First-principles data

- wurtzite GaN in P63mc, B on Ga's site next to Mn on Ga's site, charge 0, spin 2, about C1 symmetry, nucleus: Ga with 4 N at 1.95 to 1.96 Å, 3.18 Å from the atom with the most spin: PBEsol on HSE06 geometries (remark: the sign means little, as η is near 1) ⁶⁹Ga quadrupolar coupling constant C_Q 2.06 MHz